First-principles data

A (11-2)-oriented surface of nitryl fluoride (NO2F) (C2/c) was studied in r2SCAN+rVV10, where its surface energy per unit area equals 0.11 J/m2.